Computed values

Tl₆YLu in P4/mmm, No. 123 by PET-OMAD-S (machine-learned potential) (remark: without LO-TO splitting) → highest optical phonon frequency at Γ 118 1/cm
PbBa₂O₂S₂ in P2₁/m, No. 11 by MACE-MPA-0 (machine-learned potential) (remark: without LO-TO splitting) → highest optical phonon frequency at Γ 494 1/cm
Bi₂ZrTi₃P₂ in P3m1, No. 156 by PET-OMat-S (machine-learned potential) (remark: without LO-TO splitting) → highest optical phonon frequency at Γ 394 1/cm
Au₃Y₄Sb in I4/mmm, No. 139 by PET-MAD-S 1.6 (machine-learned potential) (remark: without LO-TO splitting) → highest optical phonon frequency at Γ 171 1/cm
ZnHg₃STe₃ in R3m, No. 160 by Stillinger-Weber (force field) (remark: without LO-TO splitting) → highest optical phonon frequency at Γ 323 1/cm
Al₆CrMn in P4/mmm, No. 123 by MACE-MPA-0 (machine-learned potential) (remark: without LO-TO splitting) → highest optical phonon frequency at Γ 324 1/cm
NiIrCrTa in Pmmm, No. 47 by DFT (LDA) (remark: without LO-TO splitting) → highest optical phonon frequency at Γ 275 1/cm
CoGdGe₃ in Cmmm, No. 65 by DFT (r2SCAN) (remark: without LO-TO splitting) → highest optical phonon frequency at Γ 292 1/cm
NiVZr₂Ge₂ in P4̄m2, No. 115 by DFT-PBEsol (remark: without LO-TO splitting) → highest optical phonon frequency at Γ 314 1/cm
Ni₂SiGe in Fm3̄m, No. 225 by DFT-PBEsol (remark: without LO-TO splitting) → highest optical phonon frequency at Γ 229 1/cm
In₂CF₂ in P3̄m1, No. 164 by DFT-PBEsol (remark: without LO-TO splitting) → highest optical phonon frequency at Γ 455 1/cm
ZrTiCu in P4/nmm by SevenNet-l3i5 (machine-learned potential) (remark: without LO-TO splitting) → highest optical phonon frequency at Γ 271 1/cm
MgCd2ZnTe4 in P-42m by GAM (remark: without LO-TO splitting) → highest optical phonon frequency at Γ 218 1/cm
InSc₂GaN₄ in P2/m, No. 10 by DFT-PBEsol (remark: without LO-TO splitting) → highest optical phonon frequency at Γ 648 1/cm
Al₃GaHf₂ in R3̄m, No. 166 by hybrid DFT (HSE06) (remark: without LO-TO splitting) → highest optical phonon frequency at Γ 475 1/cm
Au₂Sc₃Si₄ in C2/m, No. 12 by SevenNet-l3i5 (machine-learned potential) (remark: without LO-TO splitting) → highest optical phonon frequency at Γ 403 1/cm
AuNa2AsS4 in Pmn21 by PET-OMat-S (machine-learned potential) (remark: without LO-TO splitting) → highest optical phonon frequency at Γ 420 1/cm
CuMo₆Ti₅ in Immm, No. 71 by EAM (force field) (remark: without LO-TO splitting) → highest optical phonon frequency at Γ 295 1/cm
CdI2-type MgI2 in P-3m1 by rev-vdW-DF2 (remark: without LO-TO splitting) → highest optical phonon frequency at Γ 259 1/cm
SnSr₂F₈ in C2/m, No. 12 by PET-MAD-S 1.6+D3(BJ) (machine-learned potential) (remark: without LO-TO splitting) → highest optical phonon frequency at Γ 619 1/cm
GaAlFe₁₄ in Cmmm, No. 65 by DFT-PBEsol (remark: without LO-TO splitting) → highest optical phonon frequency at Γ 406 1/cm
C₁₀H₆Cl₂N₂S₂ in P1̄, No. 2, at 1 GPa by r2SCAN+D3(BJ) (remark: without LO-TO splitting) → highest optical phonon frequency at Γ 3228 1/cm
GaV in Cmcm, No. 63 by PET-MAD-S 1.6 (machine-learned potential) (remark: without LO-TO splitting) → highest optical phonon frequency at Γ 312 1/cm
Mo₂VTiN₂ in Amm2, No. 38 by MACE-MPA-0 (machine-learned potential) (remark: without LO-TO splitting) → highest optical phonon frequency at Γ 595 1/cm